amorphous InGaZnO4 (cooled at 270 K/ps), O atom (bonded to 1 In, 1 Ga and 2 Zn; 3.80 Å from the defect) at interstitial H (charge -1; as a hydroxyl; nearest metals Ga at 2.6 Å, Zn at 2.6 Å, Ga at 2.7 Å, Zn at 2.7 Å and In at 3.0 Å); r2SCAN meta-GGA (remark: not checked against measurements; a learned potential made the glass; it may ionize in a larger cell; metals trap two of the electrons, and in HSE06 such forms are almost never as stable as charge +1; includes a lasting rearrangement of the glass; without the cell's charged background, about 0.2 eV higher per unit of positive charge; with the core hole its sign may differ); O 1s BE shift (initial state only) vs. mean O BE of the defect-free film: -0.08 eV; initial-state contribution to the O 1s binding energy shift, referenced to the same atom with no defect present: -0.11 eV